With DFT-HSE06, we obtain for B2AsP (Cm) a highest zone-center phonon frequency of the computed cell of 792.9 cm⁻¹ and an energy of mixing ΔE_mix (reference states: BAs and BP, both in space group P63mc) of 16.11 meV per atom.
Calculations on Ba2ZnO2BrCl (Cm) with DFT-r2SCAN yield a highest zone-center phonon frequency of the computed cell of 701.6 cm⁻¹ and an energy of mixing ΔE_mix (reference states: Ba2ZnO2Cl2 and Ba2ZnO2Br2, both in space group C2/m) of 4.036 meV per atom.
With DFT-PBEsol, we obtain for Cs2Hg2Br2ICl3 (Pm) a highest zone-center phonon frequency of the computed cell of 236.4 cm⁻¹.
With DFT-PBEsol, we obtain for W2Se5O (I4/mmm) a highest zone-center phonon frequency of the computed cell of 581.4 cm⁻¹.